Simulation summary

Calculations on the reaction Mg-O + NH3 → Mg-NH2 + H-O of one molecule with one Mg-O bond in CaMgSi₂O₆ in non-crystalline form (at one 1.97 Å bond picked for a low product, with the attacked Mg bonded to 4 O, and the leaving O to 1 Si and 2 Mg at angles of 112° and 125° to the bond, in the product) with r²SCAN+rVV10 (remark: a learned potential made the glass; other bonds change too; the attacked bond doesn't fully break) yield a Bader effective charge of the Mg being attacked of 1.69 e, an atoms-in-molecules (AIM) net charge of the leaving oxygen of -1.52 e, a Bader effective charge of the N atom originating from the molecule of -1.60 e and an AIM charge on the hydrogen atom being transferred of 0.66 e.
With r²SCAN+rVV10, we obtain for the reaction Mg-O + NH3 → Mg-NH2 + H-O of one molecule with one Mg-O bond in MgSiO₃ in non-crystalline form (at one 1.88 Å bond picked for a low product, with the attacked Mg bonded to 4 O, and the leaving O to 1 Si and 2 Mg at angles of 118° and 119° to the bond, with the molecule beside it, before it reacts) (remark: a learned potential made the glass; other bonds change too) a Bader effective charge of the Mg being attacked of 1.69 e, an atoms-in-molecules (AIM) net charge of the leaving oxygen of -1.63 e, a Bader effective charge of the N atom originating from the molecule of -1.32 e and an AIM charge on the hydrogen atom being transferred of 0.42 e.